{"compound": "Rh", "space_group": "#225", "system": "Ru impurity on the (111) surface, unreconstructed, with the B step (close-packed, with a triangular microfacet), on the vicinal (332) surface with terraces 12.3 Å wide, one Ru per 8.0 Å of step, with Ru in place of a top-layer Rh atom at the step's foot", "method": "PBEsol", "height relative to the unrelaxed step edge [Å]": -2.16, "lateral offset from the unrelaxed step edge toward the lower terrace [Å]": 0.79, "nearest Ru–Rh separation [Å]": 2.59}
{"compound": "Ir", "space_group": "#225", "system": "C atom adsorption on the (111) surface, unreconstructed, with the B step (close-packed, with a triangular microfacet), on the vicinal (332) surface with terraces 12.5 Å wide, one C per 8.1 Å of step, with C at the step, bonded to 1 Ir of the step's edge, 1 Ir of the terrace and 2 Ir of the step's foot", "method": "PBEsol", "height relative to the unrelaxed step edge [Å]": -0.94, "lateral offset from the unrelaxed step edge toward the lower terrace [Å]": 1.64, "nearest C–Ir separation [Å]": 1.97}